First-principles data

crystal; method; remark; electron barrier height [eV]; hole barrier height [eV]
bcc Nb(110) contact to cubic SiC2N4(110); r2SCAN+rVV10 with HSE06 band edges; this method failed a lab check: a barrier's change between two metals on one substrate; 2.66; 2.91
AlSb(110)–W interface; r2SCAN with HSE06 band edges; "this method failed a lab check: a barrier's change between two contacts on one III–V crystal; this method failed a lab check: a barrier's change between two nitrides or other such compounds on Si or Ge"; 0.842; 0.729
CoSi2(110)–ML PdS2 interface; r2SCAN+rVV10 with HSE06 band edges; "the sheet didn't stay whole; this method failed a lab check: a barrier's change between two contacts, against spectra"; 0.854; 1.38
InGaAs2(110)–Ti interface; r2SCAN with HSE06 band edges; "this method failed a lab check: a barrier's change between two contacts on one III–V crystal; this method failed a lab check: a barrier's change between two nitrides or other such compounds on Si or Ge"; -0.234; 0.753